First-principles data

| Crystal | Symmetry | Case | Functional | Remark | Result |
|---|---|---|---|---|---|
| Al2PtPdY4 | Pmm2 | - | r²SCAN | - | formation energy -0.80 eV/atom |
| Sc2PBi | P63/mmc | - | r²SCAN | - | volume 22.6 Å³/atom |
| NiMnSe2O8 | P-3m1 | - | MS2 | not the ground state | largest spin moment on one atom 4.593 μB |
| Pd5Fe | P4/mmm | - | r²SCAN | - | density of states within about 0.2 eV of the Fermi level 1.010 states/eV per atom; spin polarisation near the Fermi level -50.29 %; largest spin moment on one atom 3.370 μB |
| Cr5Hf3 | Cmmm | - | PET-OMat-S (machine-learned potential) | - | bulk modulus 109 GPa |
| Zr2HfMn2S8 | C2/m | - | r²SCAN | - | formation energy -1.57 eV/atom |
| TiPt3 | Pmmn | on the lattice of TiAu3 | revTPSS | doubtful: the average over energy may be far from the value at the Fermi level itself, and can even change the other way | density of states within about 0.2 eV of the Fermi level 0.539 states/eV per atom |
| PdCo2CrN | P4/mmm | - | PET-OMat-S (machine-learned potential) | without LO-TO splitting | highest zone-center phonon 539 cm-1 |